Simulation summary

According to r²SCAN, Ce4 O4 Se3 in C2/m, monoclinic has a hydrostatic bulk modulus of 80.2 GPa.
At the r²SCAN level, Rh5GaB2 in Immm shows a hydrostatic bulk modulus of 233 GPa.
At the r²SCAN level, Ga5 Ru6 Zr1 in Cmmm, orthorhombic shows a hydrostatic bulk modulus of 216 GPa.
According to r²SCAN, Ga4 Ir1 Ru3 in Pmmm, orthorhombic has a hydrostatic bulk modulus of 231 GPa.
According to r²SCAN, La1 Y7 in Fm-3m, cubic has a hydrostatic bulk modulus of 35.1 GPa.
At the r²SCAN level, Mg1 Zn3 Zr2 in P4/mmm, tetragonal shows a hydrostatic bulk modulus of 81.2 GPa.
According to r²SCAN, Ca3 N6 Ta1 Y2 in C2/m, monoclinic has a hydrostatic bulk modulus of 149 GPa.
At the r²SCAN level, Bi1 Nb3 O9 in P2₁/m, monoclinic shows a hydrostatic bulk modulus of 114 GPa.
At the r²SCAN level, Al1 O5 Sc1 Sr2 in Ima2, orthorhombic shows a hydrostatic bulk modulus of 120 GPa.
According to r²SCAN, Ni1 Si3 Y3 in C2/m, monoclinic has a hydrostatic bulk modulus of 98.7 GPa.
According to r2SCAN+rVV10, Ga2 Mg2 S5 in P-3m1, trigonal has a hydrostatic bulk modulus of 43.2 GPa.
At the r2SCAN+rVV10 level, As1 Bi3 Se3 in P2₁/m, monoclinic shows a hydrostatic bulk modulus of 27.9 GPa.
According to r²SCAN, Se1 Zr2 in P4/nmm, tetragonal has a hydrostatic bulk modulus of 86.2 GPa.
According to r²SCAN, Ba4 N4 Ti1 in P-1, triclinic has a hydrostatic bulk modulus of 52.4 GPa.
At the r²SCAN level, TiAs₂O₇ (titanium pyroarsenate) in C2/c, monoclinic shows a hydrostatic bulk modulus of 87.8 GPa.
At the r²SCAN level, Co₉S₈ (nonacobalt octasulfide) in Fm-3m, cubic shows a hydrostatic bulk modulus of 114 GPa.